Calculated properties

We ran MS0 on a neutral vacancy on the gallium sublattice (4-fold site) in tetragonal Ba1 Ga3 Pt1 (space group No. 107) (25-atom cell) and found that its average DOS within approximately ±0.4 eV of the Fermi level is 0.498 states/eV per atom.

We ran PBEsol on neutral antisite manganese on the gallium sublattice in tetragonal Ga1 Mn1 Si1 (space group No. 139) (30-atom cell) and found that its average DOS within approximately ±0.4 eV of the Fermi level is 0.662 states/eV per atom, its degree of spin polarisation around EF is 2.92 %, its cell spin magnetic moment is 3.541 μB and its largest single-site spin moment (m_max) is 3.242 μB.

We ran PBEsol on Co substituting for Pd in HfPdCu (space group P4/nmm) (1 in 8) and found that its average DOS within approximately ±0.4 eV of the Fermi level is 0.381 states/eV per atom.

When monoclinic Ag7 Al5 Y1 (space group No. 5) is calculated with PBEsol, the average DOS within approximately ±0.4 eV of the Fermi level is 0.293 states/eV per atom.

We ran vdW-DF-cx on trigonal Hf3 Se7 Te1 Zr1 (space group No. 156) and found that its average DOS within approximately ±0.4 eV of the Fermi level is 0.172 states/eV per atom.

When rhombohedral palladium monotelluride (PdTe) (space group No. 166) is calculated with LDA, the average DOS within approximately ±0.4 eV of the Fermi level is 0.512 states/eV per atom.

We ran r2SCAN on neutral antisite cobalt on the boron sublattice (site 2 of 2) in tetragonal B4 Co4 Mg1 Sc1 (space group No. 123) (40-atom cell) and found that its average DOS within approximately ±0.4 eV of the Fermi level is 0.477 states/eV per atom.

We ran HSE06 on a neutral vacancy on the copper sublattice in tetragonal Ba2 Cu1 Sr2 (space group No. 123) (30-atom cell) and found that its average DOS within approximately ±0.4 eV of the Fermi level is 0.965 states/eV per atom.

When monoclinic Ag1 Ga10 La2 (space group No. 12) is calculated with HISS, the average DOS within approximately ±0.4 eV of the Fermi level is 0.230 states/eV per atom.

We ran N12 on neutral antisite lanthanum on the palladium sublattice in hexagonal As2 La2 Pd1 (space group No. 194) (30-atom cell) and found that its average DOS within approximately ±0.4 eV of the Fermi level is 0.416 states/eV per atom.

We ran PBEsol on zinc on the cobalt site in CsCl-type cobalt aluminide (1 in 16) and found that its average DOS within approximately ±0.4 eV of the Fermi level is 0.518 states/eV per atom.

When Zr3FeAl3Si2 (space group P-62m) is calculated with r²SCAN+rVV10+SOC, the average DOS within approximately ±0.4 eV of the Fermi level is 0.585 states/eV per atom.

We ran vdW-DF2 on Zr substituting for Au in Au (space group Fm-3m) (1 in 27) and found that its average DOS within approximately ±0.4 eV of the Fermi level is 0.393 states/eV per atom.

We ran HSE12s on silver on the tin site (site 1 of 3) in monoclinic Hg1 Se6 Sn5 (space group No. 12) (1 in 15) and found that its average DOS within approximately ±0.4 eV of the Fermi level is 0.214 states/eV per atom.

We ran HSE06 on niobium on the zirconium site (14-fold site) in tetragonal Sb4 Zr3 (space group No. 139) (1 in 15) and found that its average DOS within approximately ±0.4 eV of the Fermi level is 0.420 states/eV per atom.

We ran HISS on neutral antisite calcium on the zinc sublattice in orthorhombic Ca2 Ni2 Zn1 (space group No. 71) (40-atom cell) and found that its average DOS within approximately ±0.4 eV of the Fermi level is 0.341 states/eV per atom.

When a neutral vacancy on the lanthanum sublattice in monoclinic Hf1 La1 N3 Nb1 (space group No. 11) (24-atom cell) is calculated with r²SCAN+SOC, the average DOS within approximately ±0.4 eV of the Fermi level is 0.363 states/eV per atom.

We ran optB86b-vdW on rhombohedral Au1 Cu1 Mg4 Rh2 (space group No. 166) and found that its average DOS within approximately ±0.4 eV of the Fermi level is 0.379 states/eV per atom.

When gold on the platinum site (10-fold site) in orthorhombic Pt3Si (4.17% Au) is calculated with r²SCAN+SOC, the average DOS within approximately ±0.4 eV of the Fermi level is 0.308 states/eV per atom.

We ran PBEsol on tin on the zirconium site (next to 2 N and 2 O) in monoclinic N3 O2 Zr8 (space group No. 12) (1 in 16) and found that its average DOS within approximately ±0.4 eV of the Fermi level is 0.475 states/eV per atom.

We ran r2SCAN on Al substituting for Ga in Ni2GaGeO6 (space group R3) (1 in 4) and found that its average DOS within approximately ±0.4 eV of the Fermi level is 0.215 states/eV per atom, its degree of spin polarisation around EF is 99.77 %, its cell spin magnetic moment is 12 μB and its largest single-site spin moment (m_max) is 1.376 μB.

When sulfur on the phosphorus site (site 1 of 3) in tetragonal In8 P3 Sb5 (space group No. 99) (1 in 6) is calculated with PBEsol, the average DOS within approximately ±0.4 eV of the Fermi level is 0.405 states/eV per atom.

When tin on the magnesium site (13-fold site) in hexagonal Ga1 Mg2 (space group No. 190) (8.33% Sn) is calculated with r2SCAN, the average DOS within approximately ±0.4 eV of the Fermi level is 0.312 states/eV per atom.

When indium on the molybdenum site in A15 trimolybdenum silicide (space group No. 223) (1 in 24) is calculated with HSE06, the average DOS within approximately ±0.4 eV of the Fermi level is 0.404 states/eV per atom.